DFT results

- Gd2CoAl4Ge2(101) slab (space group #139), d_slab = 8.0 Å: HSE06 work function Φ 3.93 eV